Computed values

Crystal, System, Functional, Result
α-quartz SiO2(10-10) hydroxylated with 7.6 vicinal silanols per square nanometre, "reaction O-H* + SiH3(NiPr2) → O-SiH3* + HNiPr2 (first ligand exchange), lateral cell area of 1.31 nm²", r2SCAN+rVV10, "ZPE correction to the activation barrier, measured from an intermediate -0.01 eV; ΔZPE of the transition state relative to the separated reactants -0.08 eV; ZPE contribution to the adsorption energy of the precursor state before reaction 0.00 eV; difference in zero-point energy between the separated products and the separated reactants (products minus reactants) 0.04 eV"
Ge(111) with a single hydrogen atom chemisorbed on each first-layer germanium atom, "etch step (*Ge)SiH2Cl + HF(g) → *GeH + SiH2ClF(g) (HF breaking the last Si-Ge back bond), 1.25 nm² slab model", r2SCAN+rVV10, "ΔE_ZPE, adsorbed reactant to TS -0.10 eV; ZPE(TS) − ZPE(separated reactants) -0.06 eV; zero-point contribution to the adsorption energy of the reactant 0.05 eV; zero-point correction ΔE_ZPE to the energy of reaction from isolated reactants to isolated products 0.02 eV"